crystal; symmetry; case; theory; remark; near-Fermi-level density of states (DOS, window half-width ≈ 0.4 eV) [states/eV per atom]
CuNiSr₂As₂; P6̄m2; neutral antisite Cu on the As sublattice (CuAs) (next to 3 Ni), calculated in a cell of 24 atoms; rev-vdW-DF2; doubtful; 0.425
Cu₃AgPt; I4mm; neutral H interstitial (Hᵢ), calculated in a cell of 25 atoms; r²SCAN; doubtful; 0.340